With HSE06 ΔSCF on r2SCAN geometries, we obtain for a Zn atom (neighbours O at 1.87, 1.90 and 1.92 Å; nearest metal Ga at 3.15 Å; 2.96 Å from the defect) at an O vacancy (charge +2; the missing O was bonded to 1 In and 2 Zn; nearest metals Zn at 2.2 Å, In at 2.4 Å, Zn at 3.0 Å, Ga at 3.1 Å and Ga at 3.2 Å) in low-density a-InGaZnO$_4$ model with ρ = 5.24 g·cm⁻³ (remark: not checked against measurements; a learned potential made the glass; without the cell's charged background, about 0.2 eV higher per unit of positive charge) a Zn 2p core-level binding energy shift relative to the Zn average in the defect-free film of 1.32 eV.
Calculations on a Zn atom (with a share of the trapped electrons; neighbours O at 1.95 and 1.96 Å; nearest metal In at 2.72 Å; 1.53 Å from the defect) at an O vacancy holding one H (charge -1; as H on metal; the missing O was bonded to 1 In and 3 Zn; nearest metals Zn at 1.5 Å, Zn at 2.0 Å, Zn at 2.1 Å, In at 2.1 Å and In at 3.5 Å) in amorphous indium-zinc oxide (1:3 In:Zn) with HSE06 ΔSCF on r2SCAN geometries (remark: not checked against measurements; a learned potential made the glass; it may ionize in a larger cell; metals trap two of the electrons, and in HSE06 such forms are almost never as stable as charge +1; without the cell's charged background, about 0.2 eV higher per unit of positive charge) yield a Zn 2p core-level binding energy shift relative to the Zn average in the defect-free film of 0.23 eV.
With HSE06 ΔSCF on r2SCAN geometries, we obtain for a Zn atom (neighbours O at 1.96, 2.01, 2.02, 2.15 and 2.23 Å; nearest metal Ga at 2.89 Å) in amorphous indium gallium zinc oxide with an atomic ratio of In:Ga:Zn = 2:2:1 (defect-free, melt-quenched sample 3) (remark: not checked against measurements; a learned potential made the glass) a Zn 2p core-level binding energy shift relative to the Zn average in the defect-free film of -0.02 eV.
With HSE06 ΔSCF on r2SCAN geometries, we obtain for a Zn atom (neighbours O at 1.94, 1.98, 2.05, 2.16 and 2.41 Å; nearest metal Zn at 2.81 Å) in amorphous indium-zinc oxide (1:5 In:Zn) (defect-free, melt-quenched sample 2) (remark: not checked against measurements; a learned potential made the glass) a Zn 2p core-level binding energy shift relative to the Zn average in the defect-free film of 0.16 eV.
With HSE06 ΔSCF on r2SCAN geometries, we obtain for a Zn atom (neighbours O at 1.94, 1.97, 2.07 and 2.42 Å; H at 1.64 Å; nearest metal Zn at 2.93 Å; 1.64 Å from the defect) at an O vacancy holding one H (charge +1; as H on metal; the missing O was bonded to 1 In and 3 Zn; nearest metals Zn at 1.8 Å, In at 2.1 Å, Zn at 2.4 Å, Zn at 2.4 Å and In at 3.6 Å) in amorphous indium gallium zinc oxide with an atomic ratio of In:Ga:Zn = 5:1:6 (remark: not checked against measurements; a learned potential made the glass; without the cell's charged background, about 0.2 eV higher per unit of positive charge) a Zn 2p core-level binding energy shift relative to the Zn average in the defect-free film of 0.05 eV.
With r2SCAN ΔSCF, we obtain for a Zn atom (with a share of the trapped electrons; neighbours O at 1.92, 2.01 and 2.16 Å; nearest metal Ga at 2.39 Å; 2.51 Å from the defect) at interstitial H (charge -1; as a hydroxyl; nearest metals Ga at 2.4 Å, Zn at 2.5 Å, Zn at 2.5 Å, Zn at 2.6 Å and Zn at 3.0 Å) in amorphous gallium-zinc oxide (1:5 Ga:Zn) (remark: not checked against measurements; a learned potential made the glass; it may ionize in a larger cell; metals trap two of the electrons, and in HSE06 such forms are almost never as stable as charge +1; includes a lasting rearrangement of the glass; without the cell's charged background, about 0.2 eV higher per unit of positive charge) a Zn 2p core-level binding energy shift relative to the Zn average in the defect-free film of -0.21 eV.
Calculations on a Zn atom (neighbours O at 1.92, 1.99 and 2.00 Å; H at 1.58 Å; nearest metal In at 3.02 Å; 1.58 Å from the defect) at an O vacancy holding one H (charge -1; as H on metal; the missing O was bonded to 1 In, 1 Ga and 2 Zn; nearest metals Zn at 1.6 Å, In at 2.0 Å, In at 2.2 Å, Zn at 2.3 Å and Ga at 3.0 Å) in amorphous indium gallium zinc oxide with an atomic ratio of In:Ga:Zn = 4:2:3 with r2SCAN ΔSCF (remark: not checked against measurements; a learned potential made the glass; it may ionize in a larger cell; metals trap two of the electrons, and in HSE06 such forms are almost never as stable as charge +1; without the cell's charged background, about 0.2 eV higher per unit of positive charge) yield a Zn 2p core-level binding energy shift relative to the Zn average in the defect-free film of -0.08 eV.
Calculations on a Zn atom (neighbours O at 1.91, 1.93, 1.98 and 2.03 Å; nearest metal In at 3.05 Å; 2.22 Å from the defect) at interstitial H (charge +1; as a hydroxyl; nearest metals Zn at 2.2 Å, In at 2.6 Å, In at 2.7 Å, In at 2.8 Å and In at 2.9 Å) in amorphous indium gallium zinc oxide with an atomic ratio of In:Ga:Zn = 10:1:1 with r2SCAN ΔSCF (remark: not checked against measurements; a learned potential made the glass; without the cell's charged background, about 0.2 eV higher per unit of positive charge) yield a Zn 2p core-level binding energy shift relative to the Zn average in the defect-free film of 0.14 eV.
With LAK ΔSCF on r2SCAN geometries, we obtain for a Zn atom (neighbours O at 1.93, 1.97 and 2.00 Å; H at 1.67 Å; nearest metal Zn at 2.80 Å; 1.67 Å from the defect) at interstitial H (charge -1; as H on metal; nearest metals Zn at 1.7 Å, In at 1.9 Å, Zn at 2.8 Å, Zn at 2.9 Å and Zn at 3.2 Å) in amorphous indium gallium zinc oxide with an atomic ratio of In:Ga:Zn = 1:3:6 (remark: not checked against measurements; a learned potential made the glass; usually not the lowest form at this charge; without the cell's charged background, about 0.2 eV higher per unit of positive charge) a Zn 2p core-level binding energy shift relative to the Zn average in the defect-free film of 0.12 eV.
Calculations on a Zn atom (neighbours O at 2.03, 2.06, 2.11 and 2.12 Å; H at 1.77 Å; nearest metal In at 2.99 Å; 1.77 Å from the defect) at interstitial H (charge -1; as H on metal; nearest metals Zn at 1.8 Å, In at 1.8 Å, In at 2.8 Å, Ga at 2.9 Å and In at 3.0 Å) in amorphous In-Ga-Zn oxide (In:Ga:Zn = 4:1:1) with HSE06 ΔSCF on r2SCAN geometries (remark: not checked against measurements; a learned potential made the glass; usually not the lowest form at this charge; without the cell's charged background, about 0.2 eV higher per unit of positive charge) yield a Zn 2p core-level binding energy shift relative to the Zn average in the defect-free film of -0.09 eV.
Calculations on a Zn atom (with a share of the trapped electrons; neighbours O at 1.98, 2.00 and 2.12 Å; nearest metal Zn at 2.74 Å; 4.29 Å from the defect) at interstitial H (charge -1; as a hydroxyl; nearest metals Zn at 2.4 Å, Zn at 2.4 Å, Zn at 2.5 Å, Ga at 2.8 Å and In at 3.0 Å) in amorphous indium gallium zinc oxide with an atomic ratio of In:Ga:Zn = 1:1:2 with HSE06 ΔSCF on r2SCAN geometries (remark: not checked against measurements; a learned potential made the glass; it may ionize in a larger cell; metals trap two of the electrons, and in HSE06 such forms are almost never as stable as charge +1; without the cell's charged background, about 0.2 eV higher per unit of positive charge) yield a Zn 2p core-level binding energy shift relative to the Zn average in the defect-free film of -0.27 eV.
Calculations on a metal with a share of the trapped electrons at interstitial H (charge -1; with two electrons trapped on metals) in amorphous In-Ga-Zn oxide (In:Ga:Zn = 5:1:3) with HSE06 ΔSCF on r2SCAN geometries (remark: not checked against measurements; a learned potential made the glass; without the cell's charged background, about 0.2 eV higher per unit of positive charge; most sites may ionize in a larger cell; most sites include a lasting rearrangement of the glass; most sites are probably less stable than at charge +1) yield a Zn 2p ⟨ΔE$_b$⟩ over 5 Zn sites (zero at the mean Zn binding energy of the film without defects) of -0.08 eV, a ΔE$_B$(Zn 2p) relative to the Zn average in the defect-free film (minimum of 5 Zn sites) of -0.19 eV and a Zn 2p core-level binding energy shift relative to the Zn average in the defect-free film (maximum over 5 sites where the atom is Zn) of 0.06 eV.
With r2SCAN ΔSCF, we obtain for a Zn atom (neighbours O at 1.89, 1.98, 2.01 and 2.12 Å; nearest metal Zn at 2.80 Å) in amorphous gallium-zinc oxide (1:1 Ga:Zn) (defect-free, melt-quenched sample 2) (remark: not checked against measurements; a learned potential made the glass) a Zn 2p core-level binding energy shift relative to the Zn average in the defect-free film of -0.10 eV.
Calculations on a Zn atom (bonded to 4 O at 1.98 to 2.07 Å; 0.5 Å into the ZnO from the interface) in a stack of amorphous-Al$_2$O$_3$/ZnO(11$\bar{2}$0) stack with r2SCAN ΔSCF on HSE06 geometries (remark: atoms' shifts narrowly missed their lab check; one small model of the interface) yield a Zn 2p core-electron binding energy shift (ΔCEBE), with the ZnO interior average set to zero of 0.39 eV.
Calculations on a Zn atom (neighbours O at 1.92, 1.93 and 1.96 Å; H at 1.64 Å; nearest metal Ga at 2.99 Å; 1.64 Å from the defect) at interstitial H (charge -1; as H on metal; nearest metals Zn at 1.6 Å, In at 1.8 Å, In at 3.2 Å, In at 3.4 Å and Ga at 3.5 Å) in amorphous indium gallium zinc oxide with an atomic ratio of In:Ga:Zn = 2:1:1 with HSE06 ΔSCF on r2SCAN geometries (remark: not checked against measurements; a learned potential made the glass; usually not the lowest form at this charge; includes a lasting rearrangement of the glass; without the cell's charged background, about 0.2 eV higher per unit of positive charge) yield a Zn 2p core-level binding energy shift relative to the Zn average in the defect-free film of -0.29 eV.
Calculations on a Ga-on-Zn substitution (Ga$_{\mathrm{Zn}}$) in OZn (charge +1, atom: Zn with 4 O at 1.95 to 2.03 Å, 3.3 Å from the defect) with r2SCAN ΔSCF (remark: such values missed their lab check, which had only other elements) yield a Zn 2p core-level binding energy shift from the defect-free crystal of 0.55 eV, an initial-state contribution to the Zn 2p core-level shift relative to the perfect crystal of 0.54 eV and a final-state contribution to the Zn 2p core-level shift relative to the perfect crystal of 0.01 eV.
Calculations on a Zn atom (neighbours O at 1.89, 1.90 and 1.95 Å; nearest metal Zn at 3.11 Å; 2.48 Å from the defect) at an O vacancy (charge +2; the missing O was bonded to 1 In and 3 Zn; nearest metals In at 1.6 Å, Zn at 2.5 Å, Zn at 2.5 Å, Zn at 2.7 Å and Ga at 3.0 Å) in amorphous indium gallium zinc oxide with an atomic ratio of In:Ga:Zn = 1:1:4 with LAK ΔSCF on r2SCAN geometries (remark: not checked against measurements; a learned potential made the glass; without the cell's charged background, about 0.2 eV higher per unit of positive charge) yield a Zn 2p core-level binding energy shift relative to the Zn average in the defect-free film of 0.80 eV.
With r2SCAN ΔSCF, we obtain for a Zn atom (neighbours O at 1.92, 1.94, 2.03 and 2.08 Å; nearest metal Ga at 3.07 Å) in amorphous Ga-Zn oxide (Ga:Zn = 5:1) (defect-free, quenched sample 2) (remark: not checked against measurements; a learned potential made the glass) a Zn 2p core-level binding energy shift relative to the Zn average in the defect-free film of -0.14 eV.
Calculations on a Zn atom (neighbours O at 2.05, 2.06, 2.09 and 2.12 Å; H at 1.64 Å; nearest metal Ga at 2.81 Å; 1.64 Å from the defect) at interstitial H (charge -1; as H on metal; nearest metals Zn at 1.6 Å, Zn at 1.8 Å, Ga at 2.8 Å, Ga at 2.9 Å and Ga at 3.1 Å) in amorphous Ga-Zn oxide (Ga:Zn = 1:2) with HSE06 ΔSCF on r2SCAN geometries (remark: not checked against measurements; a learned potential made the glass; usually not the lowest form at this charge; without the cell's charged background, about 0.2 eV higher per unit of positive charge) yield a Zn 2p core-level binding energy shift relative to the Zn average in the defect-free film of -0.33 eV.
Calculations on a Zn atom (bonded to 5 O at 2.04 to 2.17 Å; 1.7 Å into the amorphous HfO2 from the interface) in a stack of a-HfO$_2$ on a-InGaZn$_4$O$_7$ with HSE06 ΔSCF (remark: atoms' shifts narrowly missed their lab check; one small model of the interface; includes this model's interface dipole) yield a Zn 2p BE shift (reference: mean peak position inside the amorphous InGaZn$_4$O$_7$ film) of -0.21 eV.
Calculations on a Zn atom (neighbours O at 1.94, 1.94, 2.03, 2.25 and 2.27 Å; nearest metal Zn at 2.94 Å; 2.42 Å from the defect) at interstitial H (charge +1; as a hydroxyl; nearest metals Zn at 2.4 Å, In at 2.5 Å, Zn at 2.6 Å, In at 2.6 Å and In at 2.7 Å) in amorphous indium-zinc oxide (1:1 In:Zn) with r2SCAN ΔSCF (remark: not checked against measurements; a learned potential made the glass; without the cell's charged background, about 0.2 eV higher per unit of positive charge) yield a Zn 2p core-level binding energy shift relative to the Zn average in the defect-free film of -0.15 eV.
Calculations on a Zn atom (neighbours O at 1.84, 1.86 and 2.16 Å; nearest metal Ga at 2.82 Å; 2.75 Å from the defect) at an O vacancy (charge +2; the missing O was bonded to 2 In and 2 Zn; nearest metals In at 2.0 Å, In at 2.2 Å, Zn at 2.7 Å, Zn at 3.2 Å and Zn at 3.7 Å) in amorphous indium gallium zinc oxide with an atomic ratio of In:Ga:Zn = 1:3:2 with r2SCAN ΔSCF (remark: not checked against measurements; a learned potential made the glass; without the cell's charged background, about 0.2 eV higher per unit of positive charge) yield a Zn 2p core-level binding energy shift relative to the Zn average in the defect-free film of 1.22 eV.